MeSO3H adsorbed on amorphous SiO2 with 4.1 F per nm² (non-dissociative adsorption, θ = 0.69 nm⁻²) was studied in RPBE-D3//r2SCAN+rVV10 (remark: not checked against measurements; one small patch, and a learned potential made the glass; the surface is metastable, as it has a lower form), where its adsorption energy E_ads (negative = exothermic) equals -0.61 eV.
Within r2SCAN+rVV10 + harmonic transition-state theory on rescaled rev-vdW-DF2 geometries and vibrations, outward diffusion of O at the Al-terminated γ-TiAl(110) surface (indices of the four-atom cell, 1.5 O atoms/nm², from its most stable site 2.15 to 5 Å deep to that up to 2.15 Å deep) (remark: not checked against measurements; the slab may have a lower magnetic state) is found to have a log₁₀[k(200 °C)/s⁻¹] of -0.6, a log₁₀[k(300 °C)/s⁻¹] of 1.8 and a log₁₀[k(400 °C)/s⁻¹] of 3.5.
one added water molecule (whole or as two hydroxyls) in amorphous In-Zn oxide (In:Zn = 1:1) (at a site beside a void where it rests at charge 0 as two hydroxyls, with O bonded to In at 2.12 Å, Zn at 2.16 Å, Zn at 2.29 Å, and O bonded to Zn at 2.04 Å, In at 2.29 Å, In at 2.33 Å, Fermi level at the conduction band minimum, against water vapour) was studied in HISS (remark: a learned potential made the glass; not checked against measurements, and a related check on crystals missed; without dispersion; one site in one model; includes a lasting rearrangement of the glass), where its formation energy at charge 0 equals -0.75 eV.
*SiI2CH3 → *CH3 + *SiI2 on the Si-terminated (111) facet of C54-TiSi2 was studied in r2SCAN+rVV10//rev-vdW-DF2 (remark: the same calculation in rev-vdW-DF2 missed its lab check), where its forward activation barrier from the adsorbed reactant equals 1.01 eV.
S in place of O at the 180° domain wall on (010) in polar orthorhombic (Pca21) Hf0.5Zr0.5O2 (with the tetragonal pattern reversed and the polar layers in register, which is locally Pbca, cations ordered in planes that alternate along c, charge 0, defect at (0.25, 0.75, 0.25) of the non-polar parent's cell, 3-fold O site, one defect per 53 Å² of wall, wall moving with oxygen crossing the cation plane) was studied in LDA on r2SCAN+rVV10 geometries (remark: not checked against measurements), where its activation energy of the single wall step that crosses the defect, taken in the easier direction equals 0.659 eV, its barrier to the wall stepping through the defect in the less favourable direction equals 0.693 eV, its overall energy barrier for the domain wall to pass the defect, easier direction equals 0.825 eV, its overall energy barrier for the domain wall to pass the defect, harder direction equals 0.826 eV and its intrinsic domain-wall motion barrier (no defect) for the same wall area equals 0.766 eV.
the gas-phase dissociative ionization e⁻ + BCl2(dmae) → BCl2 + dmae⁺ (rearranged) + 2 e⁻ (dmae: 2-dimethylaminoethoxo) was studied in ωB97M-V//ωB97X-D3(BJ) (remark: not checked against measurements), where its 0 K thermochemical threshold energy equals 11.29 eV.
the gas-phase dissociation GaCl2(dmae) → GaCl(dmae) + Cl (dmae: 2-dimethylaminoethoxo) was studied in r2SCAN-D4//ωB97X-D3(BJ) (remark: not checked against measurements), where its bond dissociation energy at 0 K equals 4.48 eV.
Within rev-vdW-DF2, the reaction Mo(N(CH3)2)4(g) + 8 SiHCl3(g) → MoSi2(s) + 6 SiCl4(g) + 4 CH3NCH2(g) + 6 H2(g) (remark: this method missed its lab check, putting depositions too far uphill) is found to have a ΔE_elec of reaction of 1.83 eV, a Gibbs reaction energy at 200 °C, all gases at 1 bar each of -2.88 eV, a Gibbs reaction energy at 300 °C, all gases at 1 bar each of -3.68 eV and a Gibbs reaction energy at 400 °C, all gases at 1 bar each of -4.50 eV.